Formula, Symmetry, Case, Functional, Remark, Result
cubic InAl₃P₄, P-43m, "substitutional Ru impurity at the In site, ordered alloy", HSE06, -, emission linewidth at 300 K for electron capture by the +1 charge state 0.28 eV
MgZnSe2, P-4m2, "Ti on Zn's site, an ordered alloy", DD-RSH-CAM, this method missed its lab check on levels, emission FWHM at 300 K for hole capture in charge state 0 0.38 eV
Zn4SeS3, P-43m, "Ta on Zn's site, an ordered alloy", HSE06, -, emission linewidth at 300 K for electron capture by the +2 charge state 0.32 eV
bromellite (BeO), -, substitutional Ag impurity at the Be site, DD-RSH-CAM, this method missed its lab check on levels, emission linewidth at 300 K for electron capture by the 0 charge state 0.85 eV
rhombohedral LaAlO3, R-3c, W on Al's site, HSE06, -, emission FWHM at 300 K for hole capture in charge state +2 0.71 eV
zinc-blende ZnS, -, substitutional Ba impurity at the Zn site, HSE06, a charge may not be stable, emission linewidth at 300 K for electron capture by the +1 charge state 0.47 eV
rhombohedral YOF, R-3m, Re on Y's site, HSE06, -, emission FWHM at 300 K for hole capture in charge state +1 0.86 eV
cubic Al₈SbAs₇, F-43m, "substitutional P impurity at the Al site, ordered-alloy host, Wyckoff position 16e, coordinated by 3 As and 1 Sb (mean bond length 2.49 Å)", DD-RSH-CAM, -, emission linewidth at 300 K for electron capture by the +2 charge state 0.26 eV
YAG (Y3Al5O12), Ia-3d, "Nb on Al's site, on the 16a site with 6 O neighbours at a mean 1.92 Å", DD-RSH-CAM, -, emission FWHM at 300 K for hole capture in charge state +1 0.80 eV
cubic Sc₂O₃, -, "substitutional Ir impurity at the Sc site, substitutional site 8a, coordination number 6 with O ligands, mean bond length at the site 2.12 Å", HSE06, -, emission linewidth at 300 K for electron capture by the +1 charge state 0.67 eV
cubic GaAl₃P₄, P-43m, "substitutional Sb impurity at the Al site, ordered alloy", DD-RSH-CAM, -, emission FWHM at 300 K for hole capture in charge state +1 0.31 eV
monoclinic InAl₇N₈, Cm, "substitutional Pb impurity at the Al site, alloy with ordered site occupancy, 2a crystallographic site with 4 adjacent nitrogen atoms, 1.91 Å away on average", HSE06, a charge may not be stable; this method missed its lab check on levels, emission FWHM at 300 K for hole capture in charge state 0 0.59 eV